First-principles data

| Formula | Symmetry | Functional | Maximum ρλ over the transport axes [×10⁻¹⁶ Ω m²] |
|---|---|---|---|
| CrGeOS | R3m | r²SCAN+rVV10 | 238 |